First-principles data

WMgSr$_{2}$O$_{6}$ [No. 87], uniaxial [001] strain of +1.6%
functional: PBE
remark: doubtful
hole mass (harmonic mean over directions): 2.029 m_e

In3AlP2As2 [R3m], -0.75% uniaxial strain along [1-100]
functional: PBE
hole mass (harmonic mean over directions): 0.083 m_e
energy relative to the unstrained cell: 0.399 meV/atom
uniaxial stress, positive in tension: -0.630 GPa

ordered Cd$_{0.5}$Zn$_{0.5}$Te [No. 160], [1$\bar{1}$00]–[11$\bar{2}$0] shear strain: +3.38%
functional: revPBE+D3(BJ)
hole mass (harmonic mean over directions): 0.184 m_e
energy relative to the unstrained cell: 2.055 meV/atom
shear stress: 0.625 GPa

ZrSi$_{5}$C$_{6}$ [No. 156]
functional: PBE
remark: doubtful
hole mass (harmonic mean over directions): 1.836 m_e

Al$_{2}$GaN$_{3}$ [No. 156], -0.75% isotropic strain within the (10$\bar{1}$0) plane
functional: PBEsol
remark: doubtful
hole mass (harmonic mean over directions): 0.576 m_e

Ga2InP3 [P3m1], -2.25% biaxial strain in the (0001) plane, other dimensions held
functional: optB88-vdW
hole mass (harmonic mean over directions): 0.223 m_e

ordered RbBr$_{0.75}$Cl$_{0.25}$ [No. 221]
functional: MS2
hole mass (harmonic mean over directions): 1.721 m_e

Na2Si2Se5 [Cmcm], -2.25% biaxial strain in the (100) plane, other dimensions held
functional: PBEsol
hole mass (harmonic mean over directions): 0.729 m_e
energy relative to the unstrained cell: 4.374 meV/atom
mean in-plane stress, positive in tension: -1.032 GPa

sillimanite (Al$_{2}$SiO$_{5}$), -1.5% isotropic strain within the (100) plane
functional: PBEsol
hole mass (harmonic mean over directions): 2.485 m_e
energy relative to the unstrained cell: 4.870 meV/atom
mean in-plane stress, positive in tension: -4.819 GPa

ZrTiO4 [Cmmm], +1% biaxial strain in the (001) plane
functional: vdW-DF-C09
hole mass (harmonic mean over directions): 2.060 m_e

AlBN$_{2}$ [No. 156]
functional: r2SCAN
hole mass (harmonic mean over directions): 0.788 m_e

PbSb2O6-type SrSb2O6 [P-31m], -2% uniaxial strain along [0001]
functional: PBEsol
hole mass (harmonic mean over directions): 3.342 m_e
energy relative to the unstrained cell: 1.780 meV/atom
uniaxial stress, positive in tension: -1.706 GPa

Ge4SSe3 [Pm]
functional: PBE
remark: doubtful
hole mass (harmonic mean over directions): 0.597 m_e

BiCs$_{3}$SbBr$_{9}$ [No. 156], under uniaxial strain of +2.4% in the [1$\bar{1}$00] direction, other dimensions fixed
functional: PBE
hole mass (harmonic mean over directions): 1.398 m_e
energy relative to the unstrained cell: 0.791 meV/atom
uniaxial stress, positive in tension: 0.289 GPa

ordered BaZr$_{0.5}$Ti$_{0.5}$O$_{3}$ [No. 38], +2% isotropic strain within the (001) plane
functional: PBEsol
hole mass (harmonic mean over directions): 1.253 m_e
energy relative to the unstrained cell: 9.988 meV/atom
mean in-plane stress, positive in tension: 5.790 GPa

PbAg$_{2}$GeSe$_{4}$ [No. 82], uniaxial [110] strain of -1%
functional: PBE
remark: doubtful
hole mass (harmonic mean over directions): 0.621 m_e

ordered Ge$_{2.5}$Si$_{0.5}$N$_{4}$ [No. 216], +3% isotropic strain within the (111) plane
functional: PBE
remark: doubtful
hole mass (harmonic mean over directions): 0.749 m_e

TiSiC$_{2}$ [No. 156]
functional: PBEsol
hole mass (harmonic mean over directions): 0.338 m_e
shear modulus (Hill average): 77.97 GPa
Young's modulus (Hill average): 204.4 GPa
elastic constant C11: 346.1 GPa
elastic constant C12: 130.9 GPa

ordered Mg$_{0.4}$Cd$_{0.4}$Hg$_{0.2}$Se [No. 156]
functional: PBE
remark: doubtful: the gap is so narrow that the bands may be inverted
hole mass (harmonic mean over directions): 0.171 m_e

Mg4AsF5 [P31m]
functional: PBEsol
remark: doubtful: the cell's symmetry or starting geometry may have kept it from a lower structure
hole mass (harmonic mean over directions): 1.318 m_e

Al$_{3}$GaIn$_{2}$N$_{6}$ [No. 8], [100]–[010] shear strain: +3%
functional: PBEsol
remark: doubtful
hole mass (harmonic mean over directions): 1.138 m_e

ordered Zr$_{1.5}$Ti$_{0.5}$O$_{3}$S [No. 6]
functional: rSCAN
remark: doubtful
hole mass (harmonic mean over directions): 0.913 m_e

ordered ScIn$_{0.5}$Ga$_{0.5}$O$_{3}$ [No. 146]
functional: LDA
hole mass (harmonic mean over directions): 2.109 m_e

ordered Sn$_{1.5}$Ge$_{1.5}$N$_{4}$ [No. 174], uniaxial [1$\bar{1}$00] strain of +2%
functional: PBE
remark: doubtful
hole mass (harmonic mean over directions): 2.544 m_e

YGe$_{2}$SbTe$_{5}$ [No. 156], at a pressure of 2 GPa
functional: PBE
hole mass (harmonic mean over directions): 0.105 m_e

InZnAlO$_{4}$ [No. 160]
functional: PBEsol
hole mass (harmonic mean over directions): 2.178 m_e

AlGaO$_{3}$ [No. 4], uniaxial [100] strain of -0.75%
functional: PBEsol
remark: doubtful
hole mass (harmonic mean over directions): 3.889 m_e

KAlF4 [I-4m2]
functional: r2SCAN
remark: doubtful
hole mass (harmonic mean over directions): 3.574 m_e

wurtzite MgO [P63mc], +2% biaxial strain in the (11-20) plane
functional: PBEsol
hole mass (harmonic mean over directions): 0.985 m_e
energy relative to the unstrained cell: 4.525 meV/atom
mean in-plane stress, positive in tension: 3.261 GPa

Ta$_{2}$ScLaS$_{8}$ [No. 8]
functional: r2SCAN+rVV10
hole mass (harmonic mean over directions): 2.236 m_e

HfGaN$_{2}$F [No. 187]
functional: PBEsol
hole mass (harmonic mean over directions): 0.262 m_e

ordered NaTa$_{0.5}$Nb$_{0.5}$O$_{3}$ [No. 148]
functional: PBEsol
remark: doubtful
hole mass (harmonic mean over directions): 3.712 m_e